Calculated properties

formula, symmetry, method, thermoelectric power of the undoped crystal at 900 K [uV/K]
Li₂TaO₃, C2/m, HSE06+SOC, 19